HfZr2S4Se2 (P3m1), V substituting for Hf, 1 in 4 by r2SCAN+D3(BJ) -> substitution energy 2.84 eV
tetragonal CaLaSe₂ (P4/mmm, no. 123), neutral Ca_La defect, 32-atom cell, from the pure elements by HSE (remark: doubtful: it includes the strain energy of another functional's geometry) -> formation energy -0.07 eV